DD-RSH-CAM + a hydrogenic model with r2SCAN's band mass predicts that a selenium dopant on an antimony site in tetragonal ordered AlSb0.5As0.5 (P-4m2, #115) (ordered phase of the alloy) (remark: spin-orbit coupling matters here, and is left out; this method missed its lab check) has a transition level above valence band (+1/0) of 1.40 eV and a transition level below conduction band (+1/0) of 0.02 eV.